Calculated properties

When PtRu3Al4 (space group P4/mmm) is calculated with MVS, the density of states within about 0.4 eV of the Fermi level is 0.548 states/eV per atom.